First-principles data

At the r²SCAN level, the As<sub>Al</sub> defect in cubic ordered Ga<sub>0.75</sub>Al<sub>0.25</sub>P (space group #215) (an ordered alloy) shows a d<sub>min</sub>(As–P), q = -1 of 2.39 Å and a distance of the As atom from the lattice site, charge -1 of 0.97 Å.